Simulation summary

According to r2SCAN, the Rh-Pd-Pt compound Rh$_{2}$PdPt [P4mm] has a ⟨V$_{Bader}$⟩(Rh) of 13.7 Å^3, a ⟨V$_{Bader}$⟩(Pd) of 14.3 Å^3 and a ⟨V$_{Bader}$⟩(Pt) of 16.0 Å^3.
According to r2SCAN, the Y-Rh-Cu compound YRhCu$_{2}$ [I4/mmm] has a ⟨V$_{Bader}$⟩(Y) of 13.2 Å^3, a ⟨V$_{Bader}$⟩(Rh) of 19.8 Å^3 and a ⟨V$_{Bader}$⟩(Cu) of 14.7 Å^3.
According to r2SCAN, the Sc-Ir-Pd compound Sc$_{3}$Ir$_{2}$Pd [P4/mmm] has a ⟨V$_{Bader}$⟩(Sc) of 9.9 Å^3, a ⟨V$_{Bader}$⟩(Ir) of 24.4 Å^3 and a ⟨V$_{Bader}$⟩(Pd) of 23.4 Å^3.
At the r2SCAN level, the La-Y-Rh-Ga compound LaYRhGa [Amm2] shows a ⟨V$_{Bader}$⟩(La) of 24.3 Å^3, a ⟨V$_{Bader}$⟩(Y) of 17.7 Å^3, a ⟨V$_{Bader}$⟩(Rh) of 28.6 Å^3 and a ⟨V$_{Bader}$⟩(Ga) of 26.4 Å^3.
According to r2SCAN+rVV10, C$_{4}$H$_{6}$O$_{6}$ [P2$_{1}$] has a ⟨V$_{Bader}$⟩(C) of 5.3 Å^3, a ⟨V$_{Bader}$⟩(H) of 3.0 Å^3 and a ⟨V$_{Bader}$⟩(O) of 15.5 Å^3.
According to r2SCAN, BiK$_{2}$Si$_{3}$O$_{9}$ [R3] has a ⟨V$_{Bader}$⟩(K) of 21.3 Å^3, a ⟨V$_{Bader}$⟩(Bi) of 14.8 Å^3, a ⟨V$_{Bader}$⟩(Si) of 2.8 Å^3 and a ⟨V$_{Bader}$⟩(O) of 17.9 Å^3.
According to r2SCAN+rVV10, delta-GeS$_{2}$ has a ⟨V$_{Bader}$⟩(Ge) of 12.8 Å^3 and a ⟨V$_{Bader}$⟩(S) of 29.5 Å^3.
At the r2SCAN+rVV10 level, C$_{32}$H$_{26}$N$_{2}$O$_{2}$S$_{4}$ [P-1] shows a ⟨V$_{Bader}$⟩(C) of 9.6 Å^3, a ⟨V$_{Bader}$⟩(H) of 6.5 Å^3, a ⟨V$_{Bader}$⟩(O) of 18.3 Å^3, a ⟨V$_{Bader}$⟩(N) of 10.5 Å^3 and a ⟨V$_{Bader}$⟩(S) of 28.2 Å^3.
According to r2SCAN, Al$_{2}$Cu$_{2}$PdFeHf$_{2}$ [P-4m2] has a ⟨V$_{Bader}$⟩(Hf) of 13.5 Å^3, a ⟨V$_{Bader}$⟩(Fe) of 17.9 Å^3, a ⟨V$_{Bader}$⟩(Pd) of 22.0 Å^3, a ⟨V$_{Bader}$⟩(Cu) of 16.2 Å^3 and a ⟨V$_{Bader}$⟩(Al) of 10.4 Å^3.
At the r2SCAN level, Hf4CoPd [P4/mcc] shows a ⟨V$_{Bader}$⟩(Hf) of 17.8 Å^3, a ⟨V$_{Bader}$⟩(Co) of 18.8 Å^3 and a ⟨V$_{Bader}$⟩(Pd) of 21.8 Å^3.
At the r2SCAN level, HoBe13 [Fm-3c] shows a ⟨V$_{Bader}$⟩(Ho) of 15.4 Å^3 and a ⟨V$_{Bader}$⟩(Be) of 8.9 Å^3.
According to r2SCAN, ScAsO4·H2O [P-1] has a ⟨V$_{Bader}$⟩(Sc) of 8.5 Å^3, a ⟨V$_{Bader}$⟩(H) of 1.7 Å^3, a ⟨V$_{Bader}$⟩(As) of 7.6 Å^3 and a ⟨V$_{Bader}$⟩(O) of 16.2 Å^3.
According to r2SCAN+rVV10, Ga2TeSe4 [I4/m] has a ⟨V$_{Bader}$⟩(Ga) of 13.8 Å^3, a ⟨V$_{Bader}$⟩(Te) of 32.8 Å^3 and a ⟨V$_{Bader}$⟩(Se) of 30.0 Å^3.
According to r2SCAN, Sc$_{2}$Rh$_{3}$Si$_{5}$ (scandium rhodium silicide) [Ibam] has a ⟨V$_{Bader}$⟩(Sc) of 11.3 Å^3, a ⟨V$_{Bader}$⟩(Rh) of 20.6 Å^3 and a ⟨V$_{Bader}$⟩(Si) of 14.0 Å^3.
According to r2SCAN, PdAuZn2 [P4/mmm] has a ⟨V$_{Bader}$⟩(Pd) of 16.9 Å^3, a ⟨V$_{Bader}$⟩(Au) of 19.7 Å^3 and a ⟨V$_{Bader}$⟩(Zn) of 11.2 Å^3.
At the r2SCAN+rVV10 level, Ba$_{2}$ScSnSe$_{5}$ (barium scandium tin selenide) [Cmc2$_{1}$] shows a ⟨V$_{Bader}$⟩(Ba) of 26.9 Å^3, a ⟨V$_{Bader}$⟩(Sc) of 11.6 Å^3, a ⟨V$_{Bader}$⟩(Sn) of 23.3 Å^3 and a ⟨V$_{Bader}$⟩(Se) of 34.4 Å^3.